When an O atom (bonded to 1 In, 2 Ga and 1 Zn; 2.52 Å from the defect) at an O vacancy holding one H (charge +1; as H on metal; the missing O was bonded to 1 In, 1 Ga and 2 Zn; nearest metals Zn at 1.7 Å, Zn at 1.8 Å, Ga at 2.1 Å, In at 3.0 Å and Zn at 3.2 Å) in non-crystalline InGaZnO₄ formed by cooling at 3 kelvin per picosecond is calculated with r2SCAN (remark: such values missed their lab check; a learned potential made the glass; includes a lasting rearrangement of the glass), the nuclear quadrupole coupling constant C_Q of ¹⁷O is -2.77 MHz and the quadrupolar asymmetry parameter η_Q is 0.76.